Computed values

Formula & Symmetry & Case & Theory & Remark & Result & measured \\
\hline
L12 Ni3Co & No. 221 & - & r²SCAN & - & spin polarization near E_F -76.33 %; maximum site-projected spin moment 1.947 μ_B & Ni3Co (Fm-3m): ordered moment 1.9 μB (for Co, neutron diffraction) \\
Fe2NiTe3 & No. 167 & - & HSE & - & average volume per atom 18 Å3/atom & - \\
Nb2WCN2 & No. 38 & +3% shear strain between [010] and [001] & HSE & - & computed E_gap 0.0 eV & - \\
K2ZnO2 & Ibam & - & SevenNet-0 (machine-learned potential) & - & formation energy from the elements -1.3 eV atom⁻¹ & - \\
CuSiSO2 & Pmc21 & at 4 GPa & AM05+U+SOC & - & computed E_gap 0.0 eV & - \\
ScInN2 & No. 129 & -1.5% biaxial strain in the (001) plane & r²SCAN & - & average volume per atom 12 Å3/atom & - \\
TaRhPt & Imm2 & - & AM05 & - & average volume per atom 15 Å3/atom & - \\
ZrTiPdIn & P4mm & - & HSEsol & - & computed E_gap 0.0 eV & - \\
WMoPd4 & No. 123 & - & r²SCAN & - & ρ × λ parallel to the c axis 11.27 10⁻¹⁶ Ω m² & - \\
TiNb2Si2C5 & No. 160 & - & r²SCAN & without LO-TO splitting & highest optical phonon frequency at Γ 764 cm⁻¹ & - \\
Hf2MnPd & No. 225 & - & HISS & - & elastic stiffness c44 81.76 GPa; Poisson's ratio from the Hill-averaged bulk and shear moduli 0.279; polycrystalline longitudinal sound velocity 4.585 km s⁻¹; polycrystalline transverse sound velocity 2.537 km s⁻¹; Debye temperature from elastic constants 326.6 K & - \\
K2Cd2OSe2 & No. 12 & -3% biaxial strain in the (010) plane & GW (G₀W₀@r2SCAN) & - & computed E_gap 2.6 eV & - \\